HfZrAg8 (space group C2/m), +3.6% uniaxial strain along [100]; DFT (r2SCAN); near-Fermi-level density of states (DOS, window half-width ≈ 0.2 eV): 0.404 states/eV per atom; σ<sub>uniaxial</sub> (tensile > 0): 3.264 GPa
Heusler SnRh<sub>2</sub>Zr; DFT (r2SCAN); near-Fermi-level density of states (DOS, window half-width ≈ 0.2 eV): 0.881 states/eV per atom; Fermi-surface average of v<sub>F</sub>: 3.109 10⁵ m/s
orthorhombic Sn<sub>2</sub>InPd<sub>4</sub>Sb (space group Pmm2); AM05; near-Fermi-level density of states (DOS, window half-width ≈ 0.2 eV): 0.403 states/eV per atom
tetragonal Ga<sub>2</sub>Y<sub>3</sub>Mg (space group P4/mmm); vdW-DF-cx; near-Fermi-level density of states (DOS, window half-width ≈ 0.2 eV): 0.633 states/eV per atom